{"compound": "NbTaLi2O6", "space_group": "R3", "method": "HSE06", "remark": "doubtful: it includes the strain energy of another functional's geometry", "formation energy referenced to the R3c phases of LiNbO3 and LiTaO3 [meV atom⁻¹]": 2.438}